{"compound": "aqueous cleavage of the B-O bond of B(OH)F-OSi(OH)3 (a cluster model of borosilicate glass) by HO2⁻ (keeping its O-O bond)", "system": "3 additional explicit H₂O, etchant at 1 mol L⁻¹, alternative pathway (associative) rather than the lowest found", "method": "LC-ωPBE-D3(BJ)/SMD//B3LYP-D4", "remark": "this method missed its lab check", "Δ‡G at 25 °C (greatest increase from the reactants or any preceding local minimum) [kJ mol⁻¹]": 88.4}
{"compound": "amorphous Ga2O3", "system": "O atom (bonded to 3 Ga; 3.25 Å from the defect) at interstitial H (charge +1; as a hydroxyl; nearest metals Ga at 2.4 Å, Ga at 2.5 Å, Ga at 2.8 Å, Ga at 3.0 Å and Ga at 3.1 Å)", "method": "r2SCAN", "remark": "such values missed their lab check; a learned potential made the glass; includes a lasting rearrangement of the glass", "nuclear quadrupole coupling constant C_Q of ¹⁷O [MHz]": 5.55, "EFG tensor asymmetry": 0.50}
{"compound": "amorphous oxide with a metal composition of In:Ga:Zn = 1:3:6", "system": "Zn atom (bonded to 4 O; 3.63 Å from the defect) at an O vacancy holding one H (charge +1; as H on metal; the missing O was bonded to 4 Zn; nearest metals Zn at 1.8 Å, Zn at 2.1 Å, Zn at 2.7 Å, Zn at 2.8 Å and Ga at 3.5 Å)", "method": "HSE06 on r2SCAN geometries", "remark": "such values missed their lab check; a learned potential made the glass", "QCC C_Q for Zn-67 [MHz]": 28.1}
{"compound": "Al2O3 on 4H-SiC(0001)", "system": "Al atom (bonded to 5 O at 1.84 to 1.98 Å; 3.0 Å from the defect's centre; 1.7 Å into the amorphous Al2O3 from the interface at the Si face (0001) of 4H-SiC) at interstitial H (charge +1; 1.2 Å into the amorphous Al2O3 from the interface at the Si face (0001) of 4H-SiC) in a stack", "method": "HSE06 ΔSCF", "remark": "atoms' shifts narrowly missed their lab check; one small model of the interface; the frozen core made Al's shifts 12% off in test molecules", "Al 2p chemical shift from the average binding energy in the bulk-like region of the amorphous Al2O3 in the absence of the defect [eV]": 0.33}
{"compound": "Mg substituting for Ti with an associated O vacancy at the (100) 180° domain wall in the tetragonal phase of BaTiO3", "system": "a, b clamped (SrTiO3), charge 0, sites (0.5, 0.5, 0.5) and (0.5, 0.5, 0) of the non-polar high-symmetry parent cell, one defect per 65 Å² of wall area", "method": "r2SCAN+rVV10", "remark": "not checked against measurements; the defect partly reverses its neighbours", "domain-wall binding energy of the defect (positive = bound) [eV]": 0.022, "magnitude of the defect energy difference between the two domains [eV]": 0.037}
{"compound": "amorphous oxide with a metal composition of In:Ga:Zn = 2:3:1", "system": "Ga atom (bonded to 5 O; to 4 O without the defect; 3.69 Å from the defect) at an O vacancy with one H 2.9 Å away (charge -1; as H on metal; the missing O was bonded to 2 In and 2 Ga; the metals nearest to the vacant site are Zn at 0.9 Å, In at 2.2 Å, In at 2.4 Å, Ga at 2.6 Å and Zn at 3.4 Å)", "method": "r2SCAN", "remark": "not checked against measurements; a learned potential made the glass; metals trap two of the electrons, and in HSE06 such forms are almost never as stable as charge +1; without the cell's charged background, about 0.2 eV higher per unit of positive charge; with the core hole its sign may differ", "initial-state Ga 1s core-level shift (CLS) from the mean Ga binding energy in the defect-free film [eV]": -0.07, "Ga 1s binding energy shift without final-state effects, relative to the same atom in the absence of the defect [eV]": -0.20}
{"compound": "amorphous SiO2 with 2.1 OSiMe3 and 2.1 OH per nm²", "system": "etch step (*O)3Si(OSi(CH3)3) + HCl(g) → (*O)3SiCl + Si(CH3)3(OH)(g) (HCl replacing OSi(CH3)3), at the Si that starts bonded to O at 1.59, O at 1.61, O at 1.65 and O at 1.65 Å, whose 1.59 Å bond breaks, 1.45 nm² cell", "method": "rev-vdW-DF2//r2SCAN+rVV10", "remark": "not checked against measurements; one patch of a glass that a learned potential made; one site of one small amorphous model", "reactant adsorption energy (negative if bound) [eV]": -0.38, "overall reaction energy (isolated reactants to isolated products) [eV]": 0.59, "ΔE (separated reactants → adsorbed products) [eV]": 0.19, "desorption energy E_des of the volatile product [eV]": 0.39}
{"compound": "gaseous CH2Ph", "system": "name: benzyl radical", "method": "binary-encounter-Bethe (BEB) theory on G0W0 levels//ωB97X-D3(BJ)", "remark": "not checked against measurements", "electron-impact TICS at 8 eV [Å²]": 0.0838, "electron-impact TICS at 10 eV [Å²]": 0.480, "electron-impact TICS at 12 eV [Å²]": 1.29, "electron-impact TICS at 15 eV [Å²]": 3.10, "electron-impact TICS at 20 eV [Å²]": 6.70, "electron-impact TICS at 30 eV [Å²]": 12.0}
{"compound": "HfSiO4", "space_group": "No. 141", "system": "Al-Y pair (Al(Si)–Y(Hf)), charge -1, spin 1/2, about Cs symmetry, nucleus: Hf with 8 O at 2.09 to 2.26 Å, 2.26 Å from the atom with the most spin", "method": "HSE06", "remark": "the isotropic part lacks core polarization", "¹⁷⁷Hf A-tensor eigenvalue of smallest magnitude [MHz]": -12.5, "principal component of A(¹⁷⁷Hf) with the second-largest magnitude [MHz]": -13.1, "¹⁷⁷Hf A-tensor eigenvalue of largest magnitude [MHz]": -14.6}
{"compound": "bixbyite In2O3", "system": "N-Zn pair (N(O)–Zn(In)), charge +2, spin 1, on the In site with 6 O at a mean 2.19 Å, about C1 symmetry, nucleus: O with 4 In at 2.15 to 2.24 Å, 2.98 Å from the atom with the most spin", "method": "r2SCAN on HSE06 geometries", "¹⁷O CQ [MHz]": -1.20, "∫(ρ↑ − ρ↓) dV over the atom's Voronoi cell [electrons]": 0.027}
{"compound": "ZrSSe-on-HfSe2 bilayer, with the ZrSSe layer ordered S-Zr-Se upward, going from AbC AbC to AbC BcA stacking by sliding", "system": "stacking sequence read from the bottom up, capital letters denote anions, lattice-matched by strain", "method": "optB86b-vdW", "remark": "not checked against measurements", "unit-cell parameter [angstrom]": 3.718, "Δ(V_vac,top − V_vac,bottom) [mV]": -40.9, "out-of-plane 2D switchable polarisation (magnitude of ΔPz/2) [pC/m]": 0.181}
{"compound": "added Mo atom in a-SrTiO3", "system": "charge state +3, EF at midgap, averaged over the lowest-energy site of each cell", "method": "HSE06 on r2SCAN geometries", "remark": "not checked against measurements; a learned potential made the glass", "E_sol (ref. free Mo atom) [eV]": -6.07}
{"compound": "Ge", "system": "P-Si pair (P(Ge)–Si(Ge)), at the experimental lattice parameters, charge state +1, C_3v symmetry", "method": "HSE06", "d(Si–P) at the defect (64-atom host supercell, 1 k-point) [angstrom]": 2.349}
{"compound": "AlN(0001), with three F for every four top Al atoms", "system": "etch step *AlF + *N + HF(g) + HF(g) → *AlF-F + *N-H + HF(g) (HF splitting its H-F bond over AlF and N, with a second HF as the proton's relay), at a site with one N that starts bonded to Al at 1.91, Al at 1.93, Al at 1.94 and Al at 1.95 Å, 1.00 nm² cell", "method": "rev-vdW-DF2//r2SCAN+rVV10", "remark": "not checked against measurements; other bonds change too; the polar slab has an unscreened field", "overall reaction energy (isolated reactants to isolated products) [eV]": -1.23}
{"compound": "amorphous In-Ga-Zn oxide (In:Ga:Zn = 2:1:2)", "system": "28 Zn atoms, defect-free, quenched sample 7", "method": "r2SCAN with semicore states", "remark": "such values missed their lab check; a learned potential made the glass", "mean absolute ⁶⁷Zn quadrupolar coupling constant C_Q over all sites [MHz]": 19.2, "average absolute nuclear quadrupole coupling constant (C_Q) of ⁶⁷Zn for the 23 sites with 4-fold oxygen coordination [MHz]": 20.2, "average absolute nuclear quadrupole coupling constant (C_Q) of ⁶⁷Zn for the 5 sites with 5-fold oxygen coordination [MHz]": 14.7}
{"compound": "C", "space_group": "No. 227", "system": "substitutional Cl impurity, charge state -1, 2 unpaired electrons", "method": "PBEsol (partly with r2SCAN force constants) + T-matrix", "remark": "not checked against measurements; leaves out scattering by the defect's spin or reorientation; from a small supercell, whose images affect the defect strongly; the force constants are rough", "lowest phonon resonance frequency (sharp or broad resonance) in the scattering phase shifts [THz]": 7.5}
{"compound": "ζ-Nb2O5", "system": "Sr-for-Nb substitution", "method": "DD-RSH-CAM", "nearest-neighbour distance dNN of Sr (neighbour: O), charge +3 [angstrom]": 2.32, "off-center distance of the Sr dopant, charge state +3 [angstrom]": 0.35, "nearest-neighbour distance dNN of Sr (neighbour: O), charge +1 [angstrom]": 2.33, "off-center distance of the Sr dopant, charge state +1 [angstrom]": 0.42, "nearest-neighbour distance dNN of Sr (neighbour: O), charge 0 [angstrom]": 2.32, "off-center distance of the Sr dopant, charge state 0 [angstrom]": 0.33}
{"compound": "amorphous GaZnO_x (Ga/Zn = 5/1)", "system": "O atom (bonded to 1 Ga and 2 Zn; 2.65 Å from the defect) at interstitial H (charge -1; as H on metal; nearest metals Zn at 1.6 Å, Ga at 1.7 Å, Ga at 3.0 Å, Ga at 3.1 Å and Ga at 3.6 Å)", "method": "r2SCAN", "remark": "such values missed their lab check; a learned potential made the glass; usually not the lowest form at this charge; the sign means little, as η is near 1", "nuclear quadrupole coupling constant C_Q of ¹⁷O [MHz]": 5.30, "EFG tensor asymmetry": 0.92}
{"compound": "Mg and Si co-doped wurtzite GaN (8.33% and 8.33% of cation sites, respectively)", "system": "ε = -2% (biaxial), (0001) film, Ga40Mg4Si4N48 SQS supercell, collective wurtzite-to-wurtzite inversion via the layered-hexagonal geometry", "method": "r2SCAN+rVV10", "remark": "this method missed its lab check; real films switch at far lower fields", "forward intrinsic coercive field (maximum-slope estimate from the switching path) [MV/cm]": 51.2, "intrinsic coercive field from max. dE/dP along the path, backward switching [MV/cm]": 51.7}
{"compound": "O vacancy with Mg in place of Hf beside it near the interface of amorphous HfO2 on amorphous In2O3", "system": "in the amorphous In2O3, 0.6 Å away from interface 1", "method": "HSE06", "remark": "one site in one model", "net spin moment of the cell at charge 0 [μ_B]": 0.00}
{"compound": "underdense amorphous InGaZnO4 of density 5.24 g/cm³", "system": "O atom (neighbours Zn at 1.90 Å (which has 4 O), Zn at 2.02 Å (4 O), In at 2.21 Å (5 O), In at 2.56 Å (6 O)), quenched structure 7 without defects, reorganized into a lower-energy form, spectrum broadened by 1 eV, energy scale aligned using the measured ZnO peak", "method": "LAK with a full core hole on r2SCAN geometries", "remark": "not checked against measurements; a learned potential made the glass", "σ_peak (O K-edge absorption, 1st of 2 peaks) [Mb]": 1.02, "O K-edge XANES peak height (absolute cross section, 2nd of 2 peaks) [Mb]": 0.74}
{"compound": "the gas-phase protolysis MoO2Cl2 + CH3SH → MoO2(CH3S)Cl + HCl", "method": "transition-state theory with Eckart tunneling on PBE0-D3(BJ)//ωB97X-D3(BJ)", "remark": "the same calculation in ωB97M-V missed its lab check on rates", "common logarithm of the high-pressure limiting rate coefficient in cm³ molecule⁻¹ s⁻¹ at 100 °C": -20.6, "common logarithm of the high-pressure limiting rate coefficient in cm³ molecule⁻¹ s⁻¹ at 200 °C": -19.3, "common logarithm of the high-pressure limiting rate coefficient in cm³ molecule⁻¹ s⁻¹ at 300 °C": -18.4, "common logarithm of the high-pressure limiting rate coefficient in cm³ molecule⁻¹ s⁻¹ at 400 °C": -17.8}
{"compound": "HfSi2", "space_group": "No. 63", "method": "PBEsol on rescaled r2SCAN geometries", "remark": "not checked against measurements", "bulk Sharvin conductance per unit area in the [001] direction at 300 K [×10¹⁵ S/m²]": 0.422}
{"compound": "GaN", "system": "Al-Li pair (Al(Ga)–Li(Ga)), charge -1, spin 1/2, about C1 symmetry, nucleus: N with 4 Ga at 1.95 to 1.96 Å, 2.99 Å from the atom with the most spin, the lower in isotropic coupling's size of 2 such", "method": "HSE06", "principal component of A(¹⁴N) with the smallest absolute value [MHz]": 1.55, "intermediate-magnitude principal value of the ¹⁴N hyperfine tensor [MHz]": 1.58, "principal ¹⁴N hyperfine coupling constant of largest magnitude [MHz]": 8.90, "core contribution to A_iso(¹⁴N) [MHz]": -2.33}
{"compound": "amorphous InZnO_x (In/Zn = 1/2)", "system": "In atom (bonded to 6 O; 3.48 Å from the defect) at an O vacancy holding one H (charge +1; as H on metal; the missing O was bonded to 4 Zn; nearest metals Zn at 1.9 Å, Zn at 1.9 Å, Zn at 2.4 Å, Zn at 3.1 Å and Zn at 3.2 Å)", "method": "r2SCAN", "remark": "such values missed their lab check, which had only other elements; a learned potential made the glass; the sign means little, as η is near 1", "¹¹⁵In NMR quadrupolar coupling parameter C_Q [MHz]": -191, "EFG tensor asymmetry": 0.90}
{"compound": "the first intermediate in the aqueous cleavage of the Si-C bond of SiF3-CH2Cl (a cluster model of a low-k film, as made or after a plasma) by OH⁻", "system": "3 further explicit waters, etchant at 1 mol/L, associative path; at this point: adduct", "method": "B3LYP-D4/C-PCM", "length of the Si–C bond to the leaving group [angstrom]": 1.898, "new-bond length d(Si–O) [angstrom]": 1.679, "new bond–leaving group bond angle [°]": 123}
{"compound": "orthorhombic perovskite ZrPbO3", "space_group": "No. 55", "system": "Na-for-Pb substitution, Wyckoff letter h, multiplicity 4, 8-fold coordinated by O, mean bond length 2.73 Å", "method": "r2SCAN", "remark": "this charge state isn't settled", "Q_Bader(Na), q = +1 [e]": 0.90}
{"compound": "aqueous [TeO(C2O4)(OH)4]²⁻", "system": "octahedral, singlet, ligand bound by 1 carboxyl O; ligand, in any protonation state: oxalate", "method": "ωB97M-V/SMD//B3LYP-D4 with no outer waters", "intrinsic atomic orbital (IAO) charge of the Te atom [e]": 2.78, "total IAO charge on the oxalate ligand [e]": -1.59, "mean IAO charge of the hydroxo ligands [e]": -0.51, "IAO partial charge on the oxo oxygen [e]": -1.13, "IAO partial charge of the most positively charged hydrogen atom [e]": 0.408}
{"compound": "the reaction H2* → 2 H* on Al/Sc-terminated Al3Sc(111) precovered with 8.6 Cl per nm²", "system": "1.16 nm² cell", "method": "harmonic transition-state theory on r2SCAN+rVV10//rev-vdW-DF2", "remark": "the same calculation in rev-vdW-DF2 missed its lab check on clean surfaces' barriers", "200 °C forward rate constant, log10(k/s⁻¹)": 5.8, "300 °C forward rate constant, log10(k/s⁻¹)": 6.4, "400 °C forward rate constant, log10(k/s⁻¹)": 6.8, "log₁₀(k_−1/s⁻¹), reverse step, per site with θ = 1 for each reacting adsorbate, T = 300 °C": 3.7, "log10 of the reactive uptake coefficient at 300 °C, excluding site blocking by the layer": -5.0}
{"compound": "a shorted capacitor of polar (Pca21) Hf0.5Zr0.5O2 (001) between O-ended IrO2(100) electrodes", "system": "8 cation planes thick, ordered alloy, rutile IrO2 strained to fit the film, abrupt single-domain model, polarization counted from cubic fluorite, with 1/2 O added and 1/2 H added for each outermost cation at its top interface, polarized toward the top interface", "method": "r2SCAN+rVV10", "remark": "not checked against measurements; sensitive to spin; the reference film became distorted at an interface", "change in electron barrier height at the top interface relative to the stoichiometric interface [eV]": 1.95}
{"compound": "SiC", "space_group": "No. 186", "system": "Ga on the Si sublattice at the C-terminated core of the Frank partial dislocation of vacancy character, polytype 4H, Burgers vector b = 1/4[0001], line sense ⟨11-20⟩, fault lying in (0001), best core structure located, defects 12.3 Å apart along the core", "method": "dielectric-dependent r2SCAN hybrid on r2SCAN geometries", "remark": "the same calculation in r2SCAN missed its lab check in Si; the clean core has a lower form, which was corrected for", "binding energy to the dislocation in charge state -1 (positive = attractive) [eV]": 0.87}
{"compound": "H transfer from adsorbed SiH2I2 to the surface, leaving adsorbed SiHI2, on Si-terminated C54-TiSi2(111) already bearing 10.3 CH3 per square nanometer", "system": "in-plane cell area 1.36 nm²", "method": "optB88-vdW//rev-vdW-DF2", "remark": "the same calculation in rev-vdW-DF2 missed its lab check on clean surfaces' barriers; the surface itself rearranges; the layer rearranges into a lower form than its reference; the layer has a lower arrangement that the search missed; counts from the reactant's rearranged layer; may include a further rebuilding of the surface; the barrier may be too low, as DFT didn't follow the whole path", "intrinsic activation energy of the surface step, from the adsorbed reactant [eV]": 1.54}